{"formula": "K2PtH6", "sg": "Fm-3m", "xc": "DFT (PBE)", "low-frequency dielectric constant": 5.9}
{"formula": "Al3PAs2", "sg": "I-4m2", "xc": "RPBE", "low-frequency dielectric constant": 11.1}
{"formula": "MgSe", "sg": "P6_3mc", "xc": "DFT (PBE)", "low-frequency dielectric constant": 7.3}
{"formula": "ordered Ga0.5Al0.5P", "sg": "Pmn2_1", "case": "-1.5% (001) biaxial strain", "xc": "DFT (PBEsol)", "low-frequency dielectric constant": 11.4}
{"formula": "CdZnS2", "sg": "P3m1", "xc": "DFT (PBEsol)", "remark": "doubtful: the k-mesh, or the interpolation on it, may be too coarse", "low-frequency dielectric constant": 9.4}
{"formula": "HfSnO4", "sg": "Pmma", "xc": "DFT (PBEsol)", "low-frequency dielectric constant": 6.7}
{"formula": "LiGaMo2O8", "sg": "P-1", "case": "-3.6% (010) biaxial strain", "xc": "r2SCAN meta-GGA", "low-frequency dielectric constant": 10.2}
{"formula": "rock-salt PbTe", "sg": "Fm-3m", "xc": "DFT (PBEsol)", "remark": "doubtful", "low-frequency dielectric constant": 191.8, "experiment": "static permittivity 414 (298 K)"}